Computed values

compound & space group & system & theory & average bond length from Ag to its 8 closest atoms [angstrom] \\
\hline
Li$_{2}$MgAg & Pmma, No. 51 & superlattice period 2 + 2 & GGA-PBE & 2.857 \\